DFT results

Crystal	Space group	Functional	net magnetic moment μ [Bohr magnetons per atom]
PZT 50/50 (Pb₂ZrTiO₆)	I4mm, tetragonal	r²SCANh	0.0
FeRh₃C	Pm3̄m, cubic	r2SCAN	0.0